Computed values

- InGaO3(0001) surface (R-3), t_film = 14.1 Å: PBEsol VBM depth below vacuum 6.21 eV
- Mg2CdO3 (I4/mmm), neutral O monovacancy (next to 4 Cd and 2 Mg), 30-atom simulation cell: HSE06@PBE theoretical largest E_g near the Fermi energy 2.382 eV, theoretical HOMO-LUMO energy gap ΔE_HL 2.382 eV